{"formula": "BaCo2Si", "sg": "P63/mmc", "xc": "rMS-RPBEl", "magnetic moment [μB per atom]": 0.68}
{"formula": "mercury beryllium telluride Hg3BeTe4", "sg": "R3m, no. 160", "xc": "r²SCAN", "lattice constant a [Å]": 4.487, "lattice constant c [Å]": 44.41, "density [g/cm³]": 7.213, "mean distance to the nearest neighbour [Å]": 2.691}